{"compound": "Au4 Ni1", "space_group": "I4/m", "method": "DFT-LDA", "electronic density of states near the Fermi level (within about 0.2 eV) [states/eV per atom]": 0.491}
{"compound": "Pt2In3", "system": "(0001) film, about 11 Å thick, with Ga for the outermost In", "method": "GGA-PBEsol", "electronic density of states near the Fermi level (within about 0.2 eV) [states/eV per atom]": 0.337}